First-principles data

Q: What does r2SCAN+SOC give for Sc2HfB6 (P6/mmm)?
A: The density of states within about 0.2 eV of the Fermi level is 0.234 states/eV per atom.

Q: What does r2SCAN+SOC give for the Ba-Mg-Pd-Al compound BaMgPdAl (R3m)?
A: The density of states within about 0.2 eV of the Fermi level is 0.708 states/eV per atom and the mean Fermi velocity is 4.627 10⁵ m/s.

Task: estimate the DFT (r2SCAN) result for the (110) surface of Ti-Ta-Ru-Co compound Ti<sub>3</sub>Ta<sub>2</sub>Ru<sub>4</sub>Co (P4mm) (4.3 Å thick film).
Answer: density of states within about 0.2 eV of the Fermi level 0.778 states/eV per atom

Q: What does DFT (r2SCAN) give for the (101) surface of hafnium molybdenum germanide (Hf<sub>4</sub>MoGe<sub>3</sub>) (I4/mcm) (9.3 Å thick film)?
A: The density of states within about 0.2 eV of the Fermi level is 0.610 states/eV per atom.

Q: What does hybrid DFT (HSE06) give for the (001) surface of Ca-Ni-In compound Ca<sub>3</sub>Ni<sub>4</sub>In<sub>4</sub> (I-43m) (3.8 Å thick film)?
A: The density of states within about 0.2 eV of the Fermi level is 0.559 states/eV per atom.

Task: estimate the DFT (r2SCAN) result for a (110)-oriented film of Mn-Fe-Ga compound Mn<sub>2</sub>FeGa (approx. thickness 8 Å, Al instead of the outermost Ga).
Answer: density of states within about 0.2 eV of the Fermi level 0.727 states/eV per atom, spin polarisation near the Fermi level -10.69 % and largest spin moment on one atom 3.617 μB

Q: What does DFT (r2SCAN) give for the Rh-Pd-Al compound Rh<sub>4</sub>PdAl<sub>5</sub> (P4/mmm)?
A: The density of states within about 0.2 eV of the Fermi level is 0.246 states/eV per atom.

Task: estimate the optB88-vdW result for the (11-20) surface of TaMoN2 (P-6m2) (5.7 Å film).
Answer: density of states within about 0.2 eV of the Fermi level 0.446 states/eV per atom

Task: estimate the r2SCAN+rVV10 result for the (100) surface of nickel gallium germanide (Ni<sub>2</sub>GaGe<sub>2</sub>) (Pmmn) (6.0 Å thick film).
Answer: density of states within about 0.2 eV of the Fermi level 0.446 states/eV per atom

Q: What does r2SCAN+rVV10 give for the (11-20) surface of SnZr<sub>4</sub>PN<sub>2</sub> (P-6m2) (8.3 Å thick film)?
A: The density of states within about 0.2 eV of the Fermi level is 0.497 states/eV per atom.

Task: estimate the DFT-PBEsol result for the (110) surface of Y-Pd-Ag compound Y<sub>2</sub>PdAg (P4/mmm) (14.9 Å thick film) (remark: doubtful).
Answer: density of states within about 0.2 eV of the Fermi level 0.707 states/eV per atom

Q: What does HSE12+SOC give for the (110) surface of TiWCr2N2 (P4mm) (4.1 Å film)?
A: The density of states within about 0.2 eV of the Fermi level is 0.300 states/eV per atom.